DFT results

With rev-vdW-DF2, we obtain for SiI2OH/MoSi2(110) (tetragonal phase, Mo/Si-terminated) a shortest bond from adsorbate Si to surface Mo of 2.45 Å, a shortest bond from adsorbate Si to surface Si of 2.87 Å, a shortest bond from adsorbate I to surface Mo of 2.87 Å, a O-H bond length within the adsorbate of 0.97 Å, a O-Si bond length within the adsorbate of 1.65 Å and a longest Si-I bond length within the adsorbate of 2.92 Å. With rev-vdW-DF2, we obtain for SiI2OH adsorbed on Si-terminated Mo3Si(110) a shortest bond from adsorbate Si to surface Mo of 2.46 Å, a shortest bond from adsorbate I to surface Mo of 2.97 Å, a O-H bond length within the adsorbate of 0.97 Å, a O-Si bond length within the adsorbate of 1.65 Å and a Si-I bond length within the adsorbate of 2.72 Å. Calculations on F-precovered Mo(110) (7.1 F per nm²) with adsorbed SiH3 (lateral cell area: 1.12 nm²) with rev-vdW-DF2 (remark: the layer rearranges into a higher form than its reference, and a lower one may exist; an adsorbed state may be short-lived) yield a shortest bond from adsorbate Si to surface Mo of 2.51 Å, a shortest bond from adsorbate H to surface Mo of 1.84 Å and a longest Si-H bond length within the adsorbate of 1.75 Å.